Q: What does r²SCAN+rVV10 give for S substituting for Te (S_Te) in Ti5Te4 (space group I4/m, no. 87) (1 out of 12)?
A: The density of states N(E) averaged over approximately EF ± 0.4 eV is 0.823 states/eV per atom.

Q: What does LDA give for Li substituting for Mg in MgGa2Se2Te2 (space group C2) (1 in 5) (remark: doubtful: it includes the strain energy of another functional's geometry)?
A: The substitution energy is 0.85 eV.

Task: estimate the r²SCAN result for Ba2Bi2O5 (space group Pnma).
Answer: calculated Eg 2.61 eV

Q: What does PBEsol give for the (001) surface of Mg4CuIn (space group C2/c) (9.9 Å film)?
A: The density of states N(E) averaged over approximately EF ± 0.2 eV is 0.421 states/eV per atom.

Q: What does PET-OMat-S (machine-learned potential) give for Y3AuZn2 (space group P-3m1)?
A: The cell volume per atom is 23.0 A^3/atom.

Q: What does WC give for a neutral vacancy on the Al sublattice (V_Al) in Y3Au2Al (space group P4/mmm, no. 123) (cell size N_atoms = 24)?
A: The density of states N(E) averaged over approximately EF ± 0.4 eV is 0.745 states/eV per atom.

Task: estimate the PBEsol result for a neutral Al-on-La antisite in LaRuPd2Al4 (space group R-3m) (32-atom cell, from the pure elements).
Answer: defect formation energy 2.89 eV

Q: What does HSE06 give for a neutral O interstitial (O_i) in HfRhSn (space group P-62c, no. 190) (36-atom supercell, referenced to the pure elements) (remark: doubtful: it includes the strain energy of another functional's geometry)?
A: The defect formation energy is -2.83 eV.

Task: estimate the r²SCAN result for ordered InP0.5Sb0.5 (010) (space group P2_1/m, no. 11) (d_slab = 8.3 Å).
Answer: workfunction 4.44 eV

Q: What does r²SCAN give for Ga substituting for Ge (Ga_Ge) in TaW4Ge2Si8 (space group I4/mmm, no. 139) (dopant: Ga, 25%)?
A: The density of states N(E) averaged over approximately EF ± 0.4 eV is 0.177 states/eV per atom.

Q: What does PBEsol give for Cr2Rh3Zn (101) (space group P4/mmm, no. 123) (d_slab = 8.5 Å)?
A: The magnetization M is 0.93 μ_B/atom.

Q: What does HSE06 give for a neutral vacancy on the Hf sublattice (V_Hf) in HfIr3B4 (space group P-3, no. 147) (48-atom supercell, referenced to the pure elements) (remark: doubtful: it includes the strain energy of another functional's geometry)?
A: The defect formation energy is 2.66 eV.